At the DD-PBE0 on HSE06 geometries level, N on O's site next to Si on Al's site in θ-Al2O3 [C2/m] (charge +1, spin 1/2, on the Al site with 4 O at a mean 1.77 Å and the O site with 3 Al at a mean 1.79 Å, about C1 symmetry, nucleus: Al with 3 O at 1.74 to 1.78 Å and 1 N at 1.86 Å, 1.86 Å from the atom with the most spin) (remark: the isotropic part lacks core polarization) shows an a_iso(²⁷Al) of -31.1 MHz and a ²⁷Al dipolar hyperfine coupling b (A∥ = a_iso + 2b) of -0.54 MHz.
According to PBEsol on HSE06 geometries, the S-Ge pair (S(N)–Ge(Al)) in wurtzite aluminum nitride [P6_3mc] (charge +1, spin 1/2, about Cs symmetry, nucleus: Al with 4 N at 1.87 to 1.90 Å, 3.21 Å from the atom with the most spin, mean of 2 alike) (remark: this charge is never the stable one; the isotropic part lacks core polarization) has an a_iso(²⁷Al) of 16.9 MHz and a ²⁷Al dipolar hyperfine coupling b (A∥ = a_iso + 2b) of 1.36 MHz.